DFT results

crystal & space group & system & theory & result \\
\hline
GeSi5N8 & Pm & neutral Ge-on-Si antisite (site 2 of 5), 28-atom cell & PBE & mean outward displacement of first-shell atoms from the defect site 0.083 angstrom; maximum atomic displacement in the host lattice 0.095 angstrom \\
trigonal Sn$_2$SSe$_3$ & P$\bar{3}$m1 & two-dimensional (2D) nanosheet, 1 layer & HSE06 & conduction band minimum below the vacuum level 5.18 eV \\
InAs & - & (110) surface slab, about 13 Å thick & LDA & computed minimum vertical band gap 0.476 eV \\
monoclinic SiGeN$_2$O & P2$_1$ & - & LDA & ΔE$_f$ -1.39 eV atom⁻¹ \\
hexagonal BaAu$_5$ & P6/mmm & neutral Au-site vacancy (6-fold site), 36-atom cell & LDA & density of states within about 0.4 eV of the Fermi energy 0.377 states/eV per atom \\
W2MoO9 & P-3m1 & - & PBEsol & mean atomic volume 13.7 Å³/atom \\
tetragonal Y$_3$Au$_2$ (100) & P4/mbm & 12.1 Å film & PW91 & density of states within about 0.2 eV of the Fermi energy 1.150 states/eV per atom \\
Al3PSb2 & Cm & Sn substituting for P, 1 in 5 & PBEsol & computed largest gap near E$_F$ 0.717 eV; computed HOMO-LUMO energy gap ΔE$_{HL}$ 0.000 eV \\